{"compound": "Au2Cu2TiS4", "space_group": "I-42m", "method": "r2SCAN meta-GGA", "me* [m_e]": 0.64}
{"compound": "GeTi2SiSb2", "space_group": "P-4m2, #115", "method": "DFT (PBEsol)", "remark": "without LO-TO splitting", "highest Γ-point phonon frequency [cm-1]": 298}
{"compound": "AgAsO2", "space_group": "P2_1/m, #11", "method": "r2SCAN meta-GGA", "remark": "doubtful: it relaxed to a cell whose proportions differ from the given one's by over 8%", "static dielectric constant": 15.5}
{"compound": "SrGaAlTe2S2", "space_group": "Pnc2, #30", "method": "optB88-vdW", "cell volume per atom [Å^3/atom]": 29.1}
{"compound": "Ca2Au2PSb", "space_group": "P3m1, #156", "method": "DFT-LDA", "density of states within about 0.2 eV of the Fermi energy [states/eV per atom]": 0.219}
{"compound": "Ti4Pt4Sn3Si", "space_group": "Amm2", "method": "rev-vdW-DF2", "hole effective mass (harmonic mean over directions) [m_e]": 0.846}
{"compound": "ZnCdSn3O8", "space_group": "Cm, #8", "method": "DFT (PBEsol)", "lowest Γ-point phonon frequency excluding acoustic modes (imaginary reported as negative) [cm-1]": 96.89}
{"compound": "rhombohedral LaGaO3", "space_group": "R-3c", "method": "r2SCAN meta-GGA", "lowest Γ-point phonon frequency excluding acoustic modes (imaginary reported as negative) [cm-1]": 36.89}
{"compound": "SrMgZn2F8", "space_group": "Cmmm, #65", "system": "+2.4% isotropic strain within the (001) plane", "method": "HSE06 hybrid DFT", "calculated E_gap [eV]": 7.19}
{"compound": "NbAuLi", "space_group": "Cmme, #67", "method": "r2SCAN+SOC", "remark": "doubtful: it includes the strain energy of another functional's geometry", "heat of formation [eV per atom]": -0.26}
{"compound": "Rb2NaRhI2Br4", "space_group": "C2/m, #12", "method": "DFT (PBEsol)", "me* [m_e]": 1.02}
{"compound": "Au2Al2SSe3", "space_group": "C2, #5", "method": "HSE06 hybrid DFT", "calculated E_gap [eV]": 2.72}